DFT-HSE06 gives a (110)-oriented chalcopyrite BeGeN2 surface (5.9-Å-thick slab) an average nearest-neighbor distance ⟨dNN⟩ of 1.696 Å, a film thickness measured between the outermost atomic centers of 4.447 Å and a minimum atomic pair distance r_min of 1.612 Å.
PET-OMAD-S (machine-learned potential) predicts that Pd substituting for Pt in Ca2PtNiN in P4/mmm (1 in 6) has a substitution energy E_sub of 0.34 eV.
r2SCAN+SOC predicts that Ba2Bi in I4/mmm, No. 139 has a density of states within about 0.4 eV of the Fermi energy of 0.521 states/eV per atom.
DFT-HSE06 gives the (10-10) surface of Hf6CuTe2 in P-62m (6.5 Å film) a WF of 3.66 eV.